DFT results

Crystal; Symmetry; System; Functional; Remark; Result
Zr2Ti2CrN5; R3m; neutral Zr vacancy (site 2 of 2), 40-atom cell; r²SCAN; -; "N(E) within ~0.4 eV of EF 0.298 states/eV per atom; spin polarization near the Fermi level -5.15 %; maximum site-projected spin moment 2.483 μ_B"
monoclinic Ti3WO8; C2/m; neutral vacant Ti site (site 2 of 2), simulation box of 36 atoms; HSE06; -; "N(E) within ~0.4 eV of EF 0.111 states/eV per atom; spin polarization near the Fermi level 53.81 %; total spin magnetic moment of the cell 2 μ_B; maximum site-projected spin moment 0.376 μ_B"
MnFe2Ni3; P4/mmm; Au substituting for Ni (site 4 of 4), 16.7% Au; HSE06; -; "N(E) within ~0.4 eV of EF 0.436 states/eV per atom; spin polarization near the Fermi level -55.71 %; total spin magnetic moment of the cell 24.04 μ_B; maximum site-projected spin moment 4.004 μ_B"
tetragonal Al5FeMn4; P4/mmm; -; HSE06; doubtful: it includes the strain energy of another functional's geometry; E_f 0.05 eV per atom
tetragonal AlZnCu2Se4; I-42m; Ge dopant on an Al site, 1 of 4 replaced; HSE06; -; N(E) within ~0.4 eV of EF 0.380 states/eV per atom
tetragonal MnCaAsH; P4/nmm; -; PBEsol; -; bulk modulus K 73 GPa
tetragonal Al4AgCu3Pt2Rh2Ti4; I-42m; -; r2SCAN+SOC; -; mean atomic volume 14.4 A^3/atom
rhombohedral SnTiPb2O6; R3; Bi dopant on a Pb site (site 2 of 2), 1 of 8 replaced; SOGGA11; -; "total spin magnetic moment of the cell 0.995 μ_B; maximum site-projected spin moment 0.230 μ_B"